Computed values

an oxygen vacancy with N added, close to the interface between SiO₂ and Si(001) (model 2) (d_int = 0.8 Å (in Si, from interface #1)) was studied in HSE06 (remark: one site in one model; its depth differs with its charge), where its spin-only total magnetic moment of the supercell, charge state 0 equals 1 μB, its d(N–Si), shortest bond of the N atom, q = 0 equals 1.727 angstrom, its partial charge of the nitrogen atom from intrinsic atomic orbitals, charge state 0 equals -1.06 e and its peak single-atom spin from Hirshfeld population analysis, on Si, in the 0 charge state equals 0.49 μB.
Within HSE06, the H interstitial near the interfaces of a ZrO₂/SiO₂/Si(001) gate stack (2.1 Å deep in amorphous SiO₂, measured from interface 2, its first interface with ZrO₂, bonded to 1 O when charged +1, to 1 Zr when charged -1) (remark: one site in one model) is found to have a spin-only total magnetic moment of the supercell, charge state +1 of 0.00 μB, a d(H–O), shortest bond of the H atom, q = +1 of 0.981 angstrom and a partial charge of the hydrogen atom from intrinsic atomic orbitals, charge state +1 of 0.39 e.
an O vacancy near the SiO₂ interface on the polar faces of 4H-SiC (model 3) (depth 1.1 Å in a-SiO₂ from interface 1, on Si-face 4H-SiC (0001), site with 2 Si bonds) was studied in HSE06 (remark: one site in one model), where its spin-only total magnetic moment of the supercell, charge state +2 equals 0.00 μB and its d_min(Si–Si) across the vacancy, q = +2 equals 4.37 angstrom.
Within HSE06, In_Si defect near the interface between amorphous SiO₂ and the amorphous InGaZnO₄ beneath it (5.8 Å from interface 2 in a-SiO₂, coordinated by 4 O) (remark: one site in one model) is found to have a spin-only total magnetic moment of the supercell, charge state +2 of 1 μB, a d(In–O), shortest bond of the In atom, q = +2 of 1.937 angstrom, a partial charge of the indium atom from intrinsic atomic orbitals, charge state +2 of 1.42 e and a peak single-atom spin from Hirshfeld population analysis, on O, in the +2 charge state of 0.55 μB.
one Se atom on free-standing monolayer h-BN, four-atom hole around one N (that N and its three neighbours removed) (at its deepest site) was studied in RPBE-D3(0) on r2SCAN+rVV10 geometries (remark: bonds of the sheet break open), where its net spin magnetisation equals 2 μB, its magnitude of the largest atomic moment opposing the main one, in its PAW sphere equals 0.22 μB and its μ_max (PAW sphere) equals 0.47 μB.
the in-layer W interstitial defect in free-standing ML 2H-MoS₂ was studied in HSE06 (remark: the same atoms are lower as another defect; such sites, shapes and spins missed their lab check), where its μ_spin, net, at charge +1 equals 1 μB, its separation between the W atom and its closest neighbour, Mo, for q = +1 equals 2.21 angstrom, its atomic charge of W by Bader partitioning, total charge +1 equals 1.14 e, its μ_spin, net, at charge 0 equals 0.0 μB, its separation between the W atom and its closest neighbour, Mo, for q = 0 equals 2.22 angstrom and its atomic charge of W by Bader partitioning, total charge 0 equals 1.16 e.
Within HSE06, an adatom of Pt on free-standing monolayer 1T-PtS2 (remark: such sites, shapes and spins missed their lab check) is found to have a μ_spin, net, at charge +1 of 1 μB, a μ_spin, net, at charge 0 of 0.0 μB, a μ_spin, net, at charge -1 of 1 μB and a μ_spin, net, at charge -2 of 0.0 μB.
Within HSE06, a N_3≡Sb configuration, Sb substituting for the dangling-bond Si, near the interface of Si₃N₄ on the polar GaN faces (N-face (000-1) GaN/a-Si₃N₄ interface 2, 5.1 Å into the Si₃N₄) (remark: one site in one model) is found to have a spin-only total magnetic moment of the supercell, charge state -1 of 1 μB, a d(Sb–N), shortest bond of the Sb atom, q = -1 of 2.056 angstrom, a partial charge of the antimony atom from intrinsic atomic orbitals, charge state -1 of 0.87 e and a peak single-atom spin from Hirshfeld population analysis, on Sb, in the -1 charge state of 0.56 μB.